Simulation summary

KNa4I5 (I4/mmm), (100) surface, 9.3 Å film; DFT (r2SCAN); surface energy σ: 0.20 J m-2
ordered MoTa0.5Nb0.5As3 (Cm); DFT (PBEsol); average volume per atom: 17.8 Å^3/atom
AlGa2PAs2 (C2/m); DFT (r2SCAN); average distance from Ga to its 6 nearest neighbors: 2.631 Å
Mg2YPd4Al(10-10) surface (R-3m), film thickness 6.5 Å; DFT (PBEsol); surface energy σ: 1.39 J m-2
SrMoF6(110) surface (I4/m), film thickness 4.3 Å; DFT (r2SCAN); largest local spin magnetic moment μ_spin: 1.717 μ_B
Na2SiTeO6 (R3), Cl substituting for O (4-fold site), 1 in 24; r2SCAN+rVV10; total spin moment per cell: 1 μ_B; largest local spin magnetic moment μ_spin: 0.156 μ_B
Ba2Ca2PBiO (I4mm), neutral vacant phosphorus site, 35-atom supercell; DFT (PBEsol); computed energy gap between occupied and unoccupied states: 0.000 eV
strontium zirconium selenide (SrZrSe3) (Pnma), (010) facet, film thickness 3.9 Å; vdW-DF-cx (remark: doubtful: it includes the strain energy of another functional's geometry); surface energy σ: 0.57 J m-2